DFT results

formula & symmetry & system & functional & remark & result & observed \\
\hline
amorphous Si$_3$N$_4$ with 4.3×10¹⁴ cm⁻² NH$_2$ and 4.3×10¹⁴ cm⁻² NH & - & 1,2-ethanedithiol adsorbed, 1.16 nm² surface unit cell & r2SCAN+rVV10 & one patch of a glass that a learned potential made; the slab has a lower form & adsorption-induced change in cell dipole moment, positive with the positive end outward -0.33 e Å; zero-point energy correction to the adsorption energy 0.03 eV; ΔS$_{ads}$ (harmonic, 250 °C, 1 bar) -159 J/(mol K) & - \\
the gas-phase dissociation Al(PH3) → Al + PH3 & - & - & r2SCAN-D4//ωB97X-D3(BJ) & not checked against measurements & bond dissociation energy at 0 K 0.46 eV & - \\
gas-phase dissociative ionization e⁻ + Rh(Me-amd)(C2H4) → Rh(C2H4)⁺ + Me-amd + 2 e⁻ & - & Me-amd: N,N'-dimethylacetamidinato & PBE0-D3(BJ)//ωB97X-D3(BJ) & not checked against measurements & thermochemical onset at 0 K 10.12 eV & - \\
neutral loss of CF$_3$ on electron ionization of gaseous TeH(CF$_3$) (products: TeH⁺ + CF$_3$ + 2 e⁻) & - & - & CCSD(T)//ωB97X-D3(BJ) & not checked against measurements & thermochemical onset at 0 K 11.15 eV & - \\
gaseous AlMe2(NMe3) & - & name: dimethyl(trimethylamine)aluminium & binary-encounter-Bethe (BEB) theory on Hartree-Fock orbitals with an ωB97M-V threshold & not checked against measurements & peak value of the total electron ionisation cross-section Q$_{ion}$ 20.2 Å²; electron energy at the ionization cross section maximum 68 eV & - \\
a free-standing (0001) film of 4 cation layers cut from wurtzite (P63mc) GaN & - & 2×2 cell, with 3 × (OH⁻ added on the positive face and H⁺ added on the negative face) per 35 Å² cell & r2SCAN+rVV10 & not checked against measurements & effective coordination number (ECoN) of cation layer 1 from the positive polar face 4.5; effective coordination number (ECoN) of cation layer 2 from the positive polar face 4.0; effective coordination number (ECoN) of cation layer 3 from the positive polar face 4.0; effective coordination number (ECoN) of cation layer 4 from the positive polar face 4.0 & - \\
isolated Ni atom on suspended pristine graphene & - & initial adsorption site, periodic layer of 72 atoms per supercell & r2SCAN+rVV10 & - & work function of the face carrying the atom 3.87 eV & - \\
Al & Fm$\bar{3}$m & free-standing [100] nanowire (d = 2.35 nm), 109-atom repeat unit & RPBE on rescaled r2SCAN geometries & this method missed its lab check on elements' work functions & WF 4.14 eV & - \\
low-density amorphous structure of InGaZnO$_4$ at 4.75 grams per cubic centimetre & - & In atom (neighbours O at 2.06, 2.10 and 2.26 Å; nearest metal Zn at 2.76 Å; 2.35 Å from the defect) with the most spin in its sphere at an O vacancy holding one H (charge 0; as H on metal; the missing O was bonded to 2 In and 1 Zn; nearest metals Zn at 1.7 Å, In at 2.3 Å, In at 2.4 Å, Ga at 3.2 Å and Ga at 3.7 Å) & r2SCAN & a learned potential made the glass; this form is never the stable one in HSE06 & s-orbital spin population in the atom's PAW sphere 0.149 electrons; spin-up minus spin-down p occupancy of the atom's PAW sphere 0.071 electrons; d-orbital spin population in the atom's PAW sphere 0.009 electrons & - \\
aqueous reaction between HF and Si(OH)$_3$-Cl that breaks the Si–Cl bond & - & with 3 extra explicit water molecules and 1 M etchant, via an associative route other than the lowest route identified & ωB97M-V/SMD//B3LYP-D4 & this method missed its lab check & Gibbs energy of activation at 25 °C taken as the largest increase from the reactants or any preceding minimum 47.1 kJ mol⁻¹ & - \\
hydroxylated α-Al$_2$O$_3$ (0001) facet with bridge-bonded OH at a surface concentration of 15.3/nm² & - & Zr atom (in C4H12N2Zr; bonded to 2 N, and to 3 O of the surface) of the adsorbed product of the step O-H* + O-Zr(NMe2)3* → (O)2Zr(NMe2)2* + HNMe2 (earlier: Zr(NMe2)4 binds at O-H and loses NMe2 as HNMe2), surface concentration Γ = 0.73 nm⁻² & r2SCAN ΔSCF on r2SCAN+rVV10 geometries & its lab check passed, but had no case like this; its calibration, in a metal, may not carry over; the product may have lower forms; less sure for a transition metal in a compound & Zr 3d5/2 binding energy (referenced to the vacuum level of the adsorbate-free surface, calibrated to one measured line) 184.90 eV & - \\
polar orthorhombic (Pca21) HfO2 with uncompensated vacancies on 3.12% of the O sites & - & stress-free, Hf32O62 cell & LDA & not checked against measurements & direction-averaged clamped-strain static permittivity 21.4; ε$_∞$ (mean) 5.58; static dielectric constant for E ∥ a (long axis), clamped cell 19.5; ε$_{22}$(0), electronic plus ionic, at fixed strain 23.7; low-frequency dielectric constant along [001], the polar axis, at constant strain 21.1 & - \\
Ru(PhEt)(chd) adsorbed on Ru(0001) precovered with 1.3 PhEt per nm² & - & 1.59 nm² cell, PhEt: ethylbenzene, chd: 1,3-cyclohexadiene & rev-vdW-DF2 & - & minimum adsorbate–surface C–Ru distance 2.21 Å; longest intra-adsorbate C-C bond length 1.54 Å; max. Ru-C bond length (adsorbate) 2.35 Å & - \\
Si-I & - & substitutional arsenic atom & DD-RSH-CAM & a further charge may be stable; this method missed its lab check & most positive stable charge state 1 e; lowest stable charge state q 0.00 e & - \\
borosilicate glass with 4 B per 15 Si and one extra Li atom & - & total charge +1, sample mean over the set of cells & DD-PBE0 on r2SCAN geometries & not checked against measurements; the glass is a bond-switching model & barrier for 10 Å migration out of its deepest site 0.73 eV & - \\
rhombohedral AlF$_3$ & - & tungsten at an interstitial site & r2SCAN & the spin is unsure; a lower state may be missing; this charge state isn't settled & W local moment for q = -1 (PAW sphere) 0.91 Bohr magnetons; W local moment for q = -2 (PAW sphere) 1.64 Bohr magnetons & - \\
silanol-terminated SiO$_2$ (α-cristobalite, (101) face) with 4.9 single ≡Si–OH sites per nm² & - & O atom (in a molecule with no bond to the surface; bonded to H and O; accepting an H bond from O) of intact adsorbed H2O2, surface concentration Γ = 0.61 nm⁻² & PBEsol ΔSCF on r2SCAN+rVV10 geometries & its lab check passed, but had no case like this; less sure, as electrons probably drifted into a level that the hole pulls down & O 1s binding energy (referenced to the vacuum level of the adsorbate-free surface, calibrated to one measured line) 540.95 eV; oxygen 1s core-electron binding energy shift (ΔCEBE) from the same level in the substrate 3.01 eV & - \\
tetragonal Mo2B & I4/mcm & - & r2SCAN & the lattice has imaginary phonons at 295 K in one or more functionals & unit-cell edge length a 5.538 Å; length of lattice vector c 4.750 Å & a = 5.543 Å (tetragonal) \\
C & Fd-3m & interstitial N, charge -1 & HSE06 (partly with r2SCAN force constants) + T-matrix & not checked against measurements; from a small supercell, whose images affect the defect strongly & phonon-scattering resonance frequency f$_{res}$ 9.9 THz & - \\
gaseous IrO2Br & - & name: bromodioxoiridium & ωB97M-V//ωB97X-D3(BJ) & not checked against measurements; spin-contaminated & vertical electron detachment energy of the anion 3.10 eV & - \\
Ir & Fm$\bar{3}$m & iridium vacancy, supercell size increased to 256 sites & RPBE & the same calculation in r2SCAN missed its lab check on diffusion in compounds, but not in pure metals & migration energy 2.55 eV & - \\
gas-phase reaction TeH(NiPr2) → TeH(NHiPr) + propene & - & - & PBE0-D3(BJ) & not checked against measurements & enthalpy change of the reaction at 298 K 75.0 kJ mol⁻¹; reaction entropy at a temperature of 298 K and a pressure of 1 bar 190 J/(mol K) & - \\
Hf$_{0.5}$Zr$_{0.5}$O$_2$:B (Pca2₁, 12.5% cation-site substitution, 3.12% of O sites vacant for charge balance) & - & zero pressure, single Hf$_{14}$Zr$_{14}$B$_4$O$_{62}$ SQS realization, uniform (no nucleation or domain walls) switching via Pbcm with through-plane O displacement past the cations & HSE06 on r2SCAN+rVV10 geometries & - & calculated bandgap (at the transition state) 5.0 eV & - \\
WN & Pm$\bar{3}$m & copper impurity atoms dissolved, chemical potentials bounded by the elemental phases or spontaneous vacancy formation, competing compounds not considered & r2SCAN & not checked against measurements; this route is in doubt & activation energy for interstitial diffusion at equilibrium under W-rich conditions, referenced to the most stable site 4.16 eV; activation energy for interstitial diffusion at equilibrium under N-rich conditions, referenced to the most stable site 4.49 eV & - \\